Crystal; System; Method; Remark; Result
amorphous Al2O3 film surface with an areal OH density of 7.2/nm²; "reaction Mo(CO)6 → Mo(CO)5* + CO at a full inhibitor layer of 1,2,4-triazole (bound by triazole + OH* → C2H2N3* + H2O; 2.7 per nm²), 1.11 nm² cell"; r2SCAN+rVV10; "one patch of a glass that a learned potential made; the slab has a lower form"; "dTS(Mo–O), reacting atoms 2.75 angstrom; dTS(Mo–C), reacting atoms 2.74 angstrom"
amorphous SiO2 film surface with an areal OH density of 4.1/nm²; "reaction [C2H3O2]* + MoO2Cl2 → Cl* + [C2H3O2]MoO2Cl at a full inhibitor layer of acetic acid (bound by AcOH + OH* → C2H3O2* + H2O; 3.4 per nm²), 1.45 nm² cell"; r2SCAN+rVV10; "an unconfirmed saddle; one patch of a glass that a learned potential made; the slab has a lower form"; "dTS(Mo–O), reacting atoms 2.64 angstrom; dTS(Cl–Si), reacting atoms 2.81 angstrom; dTS(Mo–Cl), reacting atoms 2.42 angstrom; dTS(O–Si), reacting atoms 2.01 angstrom"
clean (110) facet of Mo; "reaction [C2H5O]* + Mo(NtBu)2(NMe2)2 → NMe2* + [C2H5O]Mo(NtBu)2(NMe2) (Mo(NtBu)2(NMe2)2 = bis(tert-butylimido)bis(dimethylamido)molybdenum) at a full inhibitor layer of ethanol (bound by EtOH → C2H5O* + ½ H2; 5.9 per nm²), less one molecule per cell,, 1.54 nm² cell"; r2SCAN+rVV10; "an unconfirmed saddle; the reference layer relaxed to a lower form"; "transition-state Mo-O distance of the reacting pairs, shorter of the two 2.03 angstrom; max of the two reacting Mo-O distances at the TS 2.90 angstrom; transition-state Mo-N distance of the reacting pairs, shorter of the two 2.24 angstrom; max of the two reacting Mo-N distances at the TS 2.88 angstrom"
amorphous Si3N4 with 4.3 NH2 and 4.3 NH per nm²; "reaction [C2H3O2]* + MoCl5 → Cl* + [C2H3O2]MoCl4 at a full inhibitor layer of acetic acid (bound by AcOH + NH2* → C2H3O2* + NH3; 4.3 per nm²), 1.16 nm² cell"; r2SCAN+rVV10; "an unconfirmed saddle; one patch of a glass that a learned potential made; the slab has a lower form"; "dTS(Mo–O), reacting atoms 2.68 angstrom; dTS(Cl–Si), reacting atoms 3.32 angstrom; dTS(Mo–Cl), reacting atoms 2.31 angstrom; dTS(O–Si), reacting atoms 2.03 angstrom"
clean (0001) facet of Co; "reaction MoO2Cl2 → MoOCl2* + O* at a full inhibitor layer of butanethiol (bound by BuSH → C4H9S* + ½ H2; 6.1 per nm²), 1.47 nm² cell"; r2SCAN+rVV10; the inhibitors move aside, over an unknown barrier; "dTS(Mo–O), reacting atoms 2.79 angstrom; dTS(O–Co), reacting atoms 1.92 angstrom"